Computed values

heteroepitaxial Si0.5Ge0.5 on Si(001) constrained to the substrate's in-plane lattice constant, Ge atom (bonded to 4 Si at 2.40 to 2.60 Å; 3.6 Å from the defect's centre; 0.9 Å into the Si0.5Ge0.5 from the interface) at a Si vacancy (charge -2; 3.5 Å into the Si0.5Ge0.5 from the interface) in a stack
functional: HSE06 ΔSCF
remark: atoms' shifts narrowly missed their lab check; one small model of the interface
Ge 2p CLS vs. the mean BE in the defect-free Si0.5Ge0.5 interior: -0.83 eV

Al2O3(1-102) (α phase, clean surface), etch step (*Cl)2(*O)2AlCl → the surface without it + AlCl3(g) (AlCl3 leaving; once the site has reacted with 3 HCl), in-plane cell area of 1.22 nm²
functional: r²SCAN+rVV10
remark: not checked against measurements; other bonds change too
rxn energy (to sep. products): 2.98 eV

Ge atom dissolved interstitially in amorphous Zr2Al2O7, q = +4, E_F = E_g/2 above the VBM, average of the lowest-energy sites of all cells
functional: r²SCAN+rVV10 on r²SCAN geometries
remark: not checked against measurements; a learned potential made the glass
heat of solution relative to bulk Ge: 1.21 eV
incorporation energy relative to an isolated Ge atom: -2.85 eV

bare Ir(111) surface, C atom (bonded to O and 3 C) of intact adsorbed tBuOH, areal coverage of 0.98 per square nanometer
functional: PBEsol ΔSCF on r²SCAN+rVV10 geometries
remark: its lab check passed, but had no case like this
C 1s core-level binding energy (CLBE, Fermi-level reference, aligned to one measured peak): 286.43 eV